{"formula": "low quartz (silicon dioxide)", "case": "sulfur–phosphorus defect pair (S_{O}–P_{Si}), charge 0, spin 1/2, about C1 symmetry, nucleus: S with 1 Si at 2.06 Å and 1 P at 2.23 Å, part of the defect, 2.23 Å from the atom with the most spin", "xc": "HSE06", "remark": "this charge is never the stable one; the isotropic part lacks core polarization", "principal ³³S hyperfine value (smallest in size) [MHz]": -4.57, "principal ³³S hyperfine value (middle in size) [MHz]": -4.77, "principal ³³S hyperfine value (largest in size) [MHz]": 113}
{"formula": "diamond cubic silicon", "sg": "Fd-3m, No. 227", "case": "sulfur–bismuth defect pair (S_{Si}–Bi_{Si}), charge 0, spin 1/2, about Cs symmetry, nucleus: S with 3 Si at 2.30 to 2.33 Å, part of the defect, 2.33 Å from the atom with the most spin", "xc": "HSE06", "remark": "probably depends on the cell's size; the isotropic part lacks core polarization", "principal ³³S hyperfine value (smallest in size) [MHz]": 149, "principal ³³S hyperfine value (middle in size) [MHz]": 150, "principal ³³S hyperfine value (largest in size) [MHz]": 159}